Computed values

aqueous cleavage of the Si-Si bond of SiF2-Si on an edge of a ten-atom cage cut from silicon and capped with H, as on a (100) face (a cluster model of silicon) by acid hydrolysis with H3O⁺, 3 additional explicit water molecules, 1 M etchant, associative pathway, not the lowest path found
functional: ωB97M-V/C-PCM//B3LYP-D4
remark: this method missed its lab check; rough, as a constrained structure stands in for a saddle; probably too high, as the hydronium must stay beside the bond
overall free-energy barrier ΔG‡ (25 °C, largest climb from the reactants or any earlier minimum): 166.6 kJ mol⁻¹

hydroxylated monoclinic HfO2(-111) surface bearing 2.3 terminal OH and 2.3 bridging OH per nm², reaction O-H* + O-Mg(C5H5)* → (O)2Mg* + CpH (later ligand exchange; following O-H* + MgCp2 → O-Mg(C5H5)* + CpH; the grafted Mg is bonded to two O and one OH of the surface), in-plane supercell area of 1.31 nm²
functional: r²SCAN+rVV10
TS bond length of the new H-C bond: 1.21 angstrom
TS bond length of the scissile O-H bond: 1.53 angstrom
Mg-C distance at the transition state (a bond that the reaction breaks, shortest of 5): 2.38 Å
Mg-C distance at the transition state (a bond that the reaction breaks, longest of 5): 2.82 Å
TS bond length of the scissile Hf-C bond: 5.28 angstrom

GaN, layered hexagonal, buckling suppressed by constraint, cation-site dopants Be (16.7%) and Hf (16.7%), 0 GPa, Ga32Be8Hf8N48 quasirandom supercell, single configuration
functional: r²SCAN+rVV10
remark: not checked against measurements
E − Ewz: 295.0 meV per formula unit

gas-phase dissociative electron attachment e⁻ + Y(NMe2)3 → Y(NMe2)2⁻ + NMe2
functional: PBE0-D3(BJ)//ωB97X-D3(BJ)
remark: not checked against measurements
thermochemical reaction threshold ΔE(0 K): 2.72 eV

GeS2 glass, one HCl molecule, at one supercell's bottleneck, with a closest H–S contact of 2.69 Å and its centre 2.34 Å from the nearest atom of the empty host
functional: rev-vdW-DF2 on r²SCAN+rVV10 geometries
remark: not checked against measurements; a learned potential made the glass; for the intact gas, which may also react with the glass; the top is approximate, as no saddle converged
permeation barrier (highest point on the lowest-barrier path through the glass, relative to the free gas): 0.42 eV
energy barrier for diffusion along the easiest path through the glass (highest point minus lowest-energy site): 0.89 eV

the reaction CH3C(C)C(C)CH3* → 2 CH3CC* on Ru/Si-terminated CsCl-type RuSi(110) precovered with 14.4 Si per nm², 0.97 nm² cell
functional: optB88-vdW//rev-vdW-DF2
remark: the same calculation in rev-vdW-DF2 missed its lab check on clean surfaces' barriers; the surface itself rearranges; the barrier may be too low, as DFT didn't follow the whole path
ETS − E(separately adsorbed products): 2.06 eV
change in transition-state energy from the clean surface, with both energies relative to the gas: 1.02 eV

10-cation-layer free-standing slab of F-43m zinc blende ZnO bounded by (110) faces, indices based on a 4.5 × 4.5 × 4.5 Å unit cell, 2×2 supercell, coverage of 6 H2O per 58 Å² on each side
functional: r²SCAN on r²SCAN+rVV10 geometries
remark: not checked against measurements
energy with respect to bulk wurtzite (P63mc) and gas-phase H2O at 0 K: -105.8 meV per cation
energy of the crystal that it was cut from relative to the bulk wurtzite (P63mc) phase: 17.6 meV per cation

F absorbed interstitially just under the (111) surface of Pd, 6 F* per cell, areal density 10.1 nm⁻², weakest-binding one moved to its minimum-energy site in the first 2.15 Å under the surface, other F* staying adsorbed
functional: rev-vdW-DF2
remark: a host atom moved far off its site; metastable, as a structure with a displaced host atom lies lower
F height above the topmost atoms of the clean surface: -0.41 angstrom
minimum F–Pd interatomic distance: 1.99 angstrom
d(F–F) to the nearest other atom of the adlayer: 2.48 angstrom
Bader charge on F: -0.62 e

cleavage of the Si–N bond in the silicon nitride model cluster Si(NH2)2(OH)-N(SiH3)2 by aqueous OH⁻ in the presence of N(CH3)4⁺, associative mechanism, 3 additional explicit waters, preformed etchant complex at 1 mol/L
functional: r²SCAN-D4/SMD//B3LYP-D4
remark: this method missed its lab check
free energy of the pre-reaction complex with respect to the isolated reactants at 25 °C: -12.1 kJ mol⁻¹
Gibbs free energy difference ΔG at 25 °C of transition state 1 (Si-O formation accompanied by H transfer) with respect to the sum of the isolated reactants: 49.6 kJ mol⁻¹
free energy ΔG of the reaction intermediate referenced to infinitely separated reactants (adduct, 25 °C): 18.3 kJ mol⁻¹
Gibbs free energy of TS2 (Si–N bond cleavage with H transfer) relative to the separated reactants at 25 °C: 48.1 kJ mol⁻¹
G_rel of the product complex (25 °C, reference: infinitely separated reactants): -32.9 kJ mol⁻¹

In-site-doped In2O3 (Ia-3) with [B]/([B] + [In]) = 3.12% (9.5×10²⁰ cm⁻³), r2SCAN cell dimensions of the dopant-free crystal, periodic neutral dopants on 6-coordinate sites with O ligands, local point group 1, spin-orbit effects excluded
functional: LAK on r²SCAN geometries
remark: the same calculation in HSE06 missed its lab check; another form is close in energy, and other methods may prefer it; other states lie between the host-like edges
calculated energy gap change due to doping, between the band edges of host character: 0.004 eV

gaseous As(NCO)3, name: tris(isocyanato)arsine
functional: binary-encounter-Bethe (BEB) theory on G0W0 levels//ωB97X-D3(BJ)
remark: not checked against measurements
12 eV total electron ionisation (EI) cross-section: 0.180 Å²
15 eV total electron ionisation (EI) cross-section: 1.38 Å²
20 eV total electron ionisation (EI) cross-section: 4.29 Å²
30 eV total electron ionisation (EI) cross-section: 9.50 Å²
50 eV total electron ionisation (EI) cross-section: 14.6 Å²
70 eV total electron ionisation (EI) cross-section: 16.2 Å²

hcp Ru(0001) / L12 Zr3Al(111) junction, layers listed bottom to top, 16:3 commensurate supercell, up to 0.4% strain, close-packed directions misaligned by 30° between successive crystals
functional: r2SCAN
remark: this method missed its lab check; an idealized interface
adhesion work of Zr3Al atop Ru: 4.34 J m⁻²

SiHI2 on the Ni/Si-terminated (111) surface of NiSi at an initial CO coverage of 8.6 nm⁻², in-plane cell area 1.16 nm²
functional: RPBE//rev-vdW-DF2
remark: the same calculation in rev-vdW-DF2 missed its lab check on clean surfaces; the layer rearranges into a higher form than its reference, and a lower one may exist; an adsorbed state may be short-lived
change in E_ads with respect to the pristine surface (positive = less strongly bound): 2.27 eV

ZrPbO3 in Pbam, substitutional Zn impurity at the Pb site (ZnPb), at the 4g position with 4 O nearest neighbors at 2.50 Å on average, using the elemental phases as reservoirs
functional: HSE06
remark: not checked against measurements
defect formation energy at mid-gap: 0.30 eV
preferred defect charge q with the electron chemical potential at mid-gap: 0.00 e
E_form at the VBM (q = +2): -0.56 eV
E_form at the VBM (q = 0): 0.30 eV
E_form at the VBM (q = -2): 6.70 eV

clean Mo(110) surface, surface Mo atom (bonded to 10 Mo, and to 2 O and Ru of the adsorbate; level with the adsorbate-free surface's top heavy atom) beside intact adsorbed Ru(acac)3, surface concentration Γ = 0.65 nm⁻²
functional: r²SCAN ΔSCF on r²SCAN+rVV10 geometries
remark: its lab check passed, but had no case like this; partly dissociated, with a bond stretched by over 18%; at best metastable, as a reacted form is lower
BE(Mo 3d5/2) relative to the Fermi edge with single-line experimental calibration: 228.10 eV
Mo 3d5/2 relative binding energy (substrate line set to zero): 0.21 eV
initial-state contribution to the Mo 3d5/2 core-level shift relative to the substrate peak: 0.29 eV
screening component of the substrate-referenced molybdenum 3d5/2 binding-energy shift: -0.08 eV

the reaction HfH(cyclo[CCHCHCHCH])(NH)* → HfH(cyclo[CCHCHCHCH])* + NH* on Hf/N-terminated HfN(100)
functional: r²SCAN+rVV10//rev-vdW-DF2
remark: this method puts whole depositions too far uphill
reaction energy E_rxn, non-interacting separate adsorbates: 1.97 eV

diamond cubic Si, C–Sn complex (C_i–Sn_Si), total magnetic moment 1 μB for q = +1 and 0 μB for q = 0
functional: HSE06
remark: such energies were too low in their lab check
Eem for electron capture at q = +1 (vertical, if radiative): 0.71 eV
vertical optical ionization energy, electron to the conduction band, initial charge state 0: 0.92 eV
vertical emission energy for radiative capture of a hole by the defect in charge state 0: 0.22 eV
vertical photoionization energy for hole emission from charge state +1: 0.43 eV

hydroxyl-covered anatase TiO2(001) with a terminal OH density of 4.7 × 10¹⁴ cm⁻², Ti atom (in C3H8O2Ti; bonded to 2 O, and to 2 O of the surface) of the adsorbed product of the step (O)2Ti(OiPr)2* + H2O → (O)2Ti(OH)(OiPr)* + iPrOH (earlier: Ti(OiPr)4 binds at O-H and loses OiPr as iPrOH, then the grafted group loses OiPr as iPrOH to another O-H), surface concentration Γ = 0.78 nm⁻²
functional: r²SCAN ΔSCF on r²SCAN+rVV10 geometries
remark: its lab check passed, but had no case like this; the real surface's full reconstruction is left out; the product may have lower forms; less sure for a transition metal in a compound
Ti 2p3/2 relative binding energy (substrate line set to zero): -0.72 eV
initial-state contribution to the Ti 2p3/2 core-level shift relative to the substrate peak: -1.37 eV
screening component of the substrate-referenced titanium 2p3/2 binding-energy shift: 0.65 eV

substitutional Zn on the Si site near the a-SiO2/a-InGaZnO4 interface, model 2, 0.9 Å into the amorphous SiO2 from interface 2, at a site bonded to 4 O, Fermi level at the VBM of amorphous InGaZnO4, against hcp Zn and Si
functional: HISS
remark: one site in one model; includes a wider rearrangement of the stack; a hybrid's energy for a metal is a doubtful reference; not checked against measurements
formation energy, charge state -1: 9.26 eV

N_i point defect near the interface of a-Al2O3 on a-InGa3Zn2O8, 0.7 Å into the amorphous InGa3Zn2O8 from interface 2, bonded to 1 In + 2 O at charge +3, bonded to 1 Ga + 1 O + 2 Zn at charge -1
functional: TASK
remark: one site in one model; the glass itself may hold the carrier; the same calculation in HSE06 missed its lab check
Fermi level above the amorphous InGa3Zn2O8 VBM at which charge states 0 and -1 have equal formation energy: 2.30 eV

(0001)-oriented β-Si3N4 covered by OH and NH species at respective areal densities of 6.0 and 6.0 per nm², etch step (*N)Si(OH)3 + H2O(g) → *NH + Si(OH)4(g) (H2O breaking the last Si-N back bond; once the site has reacted with 2 H2O), simulation cell of 1.50 nm²
functional: HSE06-D3(BJ)//r²SCAN+rVV10 with a CCSD(T) cluster correction
remark: r2SCAN+rVV10 missed its lab check on barriers; the reference surface relaxed to a lower form; the surface is metastable, as it has a lower form
activation barrier relative to the adsorbed reactants: 2.05 eV
transition-state energy relative to the separated reactants: 1.47 eV
reverse barrier height measured from the adsorbed product state: 2.57 eV

TaP in I41md, freestanding 0.57 nm (001) film, 4 atomic planes, different top and bottom terminations (top: Ta), ordered array of 9 H adatoms per nm² on the upper surface, at 300 K, current flow in the poorer-conducting in-plane ⟨100⟩ direction
functional: PBEsol on rescaled r²SCAN geometries
remark: not checked against measurements; the relaxation wasn't fully converged; functionals differ widely on its moments
Sharvin conductance per width GSh/W at a Fermi-level offset of -0.2 eV: 3.50 G₀/nm
Sharvin conductance per width GSh/W at a Fermi-level offset of -0.1 eV: 2.57 G₀/nm
Sharvin conductance per width GSh/W at a Fermi-level offset of +0.1 eV: 3.49 G₀/nm
Sharvin conductance per width GSh/W at a Fermi-level offset of +0.2 eV: 2.14 G₀/nm

Mg_6 cluster adsorbed on Pt(111), before reaction with the surface
functional: RPBE
remark: the same calculation in r2SCAN+rVV10 missed its lab check; a larger cell may hold a lower, longer shape
energy change on going from the flat-lying to the heaped or upright form: 1.18 eV

4H-SiC(000-1) surface terminated by one H on every topmost C atom, etch step (*Si)3CH + O(g) → (*Si)3C• + OH(g) (O• taking H), surface area of 0.98 nm² per cell
functional: rev-vdW-DF2//r²SCAN+rVV10
remark: not checked against measurements; on the hexagonally stacked one of this polytype's two terraces
reaction energy ΔE = E(separated products) − E(separated reactants): -0.33 eV